We ran ωB97M-V/SMD//B3LYP-D4 on aqueous-phase Si(NH₂)₂F-NH₂ (pre-attack state, target bond denoted by the dash) and found that its Wiberg bond order between the central Si and the leaving N is 0.83, its IAO atomic charge at the Si centre is 1.85 e, its IAO charge on the leaving N is -1.06 e, its E(HOMO) is -9.662 eV and its lowest virtual orbital energy εL (possibly a diffuse state) is 0.860 eV.

When TS2 for Si–N bond cleavage in Si(NH₂)₃–NH₂ (silicon nitride cluster model) by HF₂⁻ in water (3 further explicit waters, etchant at 1 mol/L, associative path; at this point: Si-N breaks) is calculated with ωB97M-V/SMD//B3LYP-D4, the Wiberg bond order between the central Si and the leaving N is 0.18, the IAO atomic charge at the Si centre is 1.80 e and the IAO charge on the leaving N is -0.81 e.

When the fourth transition state in the aqueous cleavage of the Si-N bond of Si(NH2)3-NHSi(CH3)3 (a cluster model of SiCN) by H3PO4 (3 further explicit waters, etchant at 1 mol/L, associative path; at this point: H transfer) is calculated with ωB97M-V/SMD//B3LYP-D4, the Wiberg bond order between the central Si and the leaving N is 0.63, the IAO atomic charge at the Si centre is 1.74 e and the IAO charge on the leaving N is -1.07 e.

We ran ωB97M-V/SMD//B3LYP-D4 on the second transition state in the aqueous cleavage of the Si-N bond of Si(OH)3-NHSiH3 (a cluster model of silicon nitride) by F⁻ (3 further explicit waters, etchant at 1 mol/L, associative path; at this point: H transfer) and found that its Wiberg bond order between the central Si and the leaving N is 0.49, its IAO atomic charge at the Si centre is 1.87 e and its IAO charge on the leaving N is -1.05 e.

We ran ωB97M-V/SMD//B3LYP-D4 on the third transition state in the aqueous cleavage of the Si-N bond of Si(OH)3-N(SiH3)2 (a cluster model of silicon nitride) by HF2⁻ (3 further explicit waters, etchant at 1 mol/L, associative path; at this point: Si-N breaks) and found that its Wiberg bond order between the central Si and the leaving N is 0.21, its IAO atomic charge at the Si centre is 1.93 e and its IAO charge on the leaving N is -1.14 e.

When TS2 for Si–N bond cleavage in Si(NH₂)₃–N(SiH₃)₂ (silicon nitride cluster model) by H₂F₃⁻ in water (3 further explicit waters, etchant at 1 mol/L, associative path; at this point: H transfer) is calculated with ωB97M-V/SMD//B3LYP-D4, the Wiberg bond order between the central Si and the leaving N is 0.58, the IAO atomic charge at the Si centre is 1.74 e and the IAO charge on the leaving N is -1.22 e.

We ran ωB97M-V/SMD//B3LYP-D4 on the first transition state in the aqueous cleavage of the Si-N bond of Si(NH2)2F-NHSiH3 (a cluster model of silicon nitride) by HF (1 further explicit water, etchant at 1 mol/L, associative path; at this point: Si-F forms) and found that its Wiberg bond order between the central Si and the leaving N is 0.82, its IAO atomic charge at the Si centre is 1.91 e, its IAO charge on the leaving N is -1.20 e and its Si-F WBO (bond being formed) is 0.05.

When the fourth transition state in the aqueous cleavage of the Si-N bond of SiF3-N(SiH3)2 (a cluster model of silicon nitride) by water (helped by H2PO4⁻) (3 further explicit waters, etchant at 1 mol/L, associative path; at this point: H transfer) is calculated with ωB97M-V/SMD//B3LYP-D4, the Wiberg bond order between the central Si and the leaving N is 0.59, the IAO atomic charge at the Si centre is 1.97 e and the IAO charge on the leaving N is -1.21 e.

When the second transition state in the aqueous cleavage of the Si-N bond of Si(NH2)(OH)2-NHSiH3 (a cluster model of silicon nitride) by HF with H3O⁺ (3 further explicit waters, etchant at 1 mol/L, its parts already together, associative path; at this point: H transfer) is calculated with ωB97M-V/SMD//B3LYP-D4, the Wiberg bond order between the central Si and the leaving N is 0.63, the IAO atomic charge at the Si centre is 1.88 e and the IAO charge on the leaving N is -1.09 e.

We ran ωB97M-V/SMD//B3LYP-D4 on the second intermediate in the aqueous cleavage of the Si-N bond of Si(NH2)3-NHSiH3 (a cluster model of silicon nitride) by water (helped by F⁻) (3 further explicit waters, etchant at 1 mol/L, associative path; at this point: adduct) and found that its Wiberg bond order between the central Si and the leaving N is 0.45, its IAO atomic charge at the Si centre is 1.72 e, its IAO charge on the leaving N is -0.97 e and its Wiberg bond index (WBI) for the new Si-O bond is 0.71.

We ran ωB97M-V/SMD//B3LYP-D4 on the fifth intermediate in the aqueous cleavage of the Si-N bond of Si(NH2)2F-NHSiH3 (a cluster model of silicon nitride) by water (6 further explicit waters, in pure water, associative path; at this point: adduct) and found that its Wiberg bond order between the central Si and the leaving N is 0.41, its IAO atomic charge at the Si centre is 1.79 e, its IAO charge on the leaving N is -0.94 e and its Wiberg bond index (WBI) for the new Si-O bond is 0.87.

When the first intermediate in the aqueous cleavage of the Si-N bond of Si(NH2)3-N(CH3)SiH3 (a cluster model of SiCN) by HF with H3O⁺ (3 further explicit waters, etchant at 1 mol/L, its parts already together, associative path; at this point: adduct) is calculated with ωB97M-V/SMD//B3LYP-D4, the Wiberg bond order between the central Si and the leaving N is 0.75, the IAO atomic charge at the Si centre is 1.79 e, the IAO charge on the leaving N is -1.03 e and the Wiberg bond index (WBI) for the new Si-F bond is 0.58.